Simulation summary

| formula | space group | system | theory | DOS near E_F (about ±0.2 eV) [states/eV per atom] | strain energy [meV atom⁻¹] | ⟨σ_∥⟩ (tension positive) [GPa] |
|---|---|---|---|---|---|---|
| Sc₂Zr₂FeRuCo₂ | I4mm | biaxial ε_∥ = +2.4%, (001) plane | r2SCAN-L | 0.424 | 17.02 | 7.320 |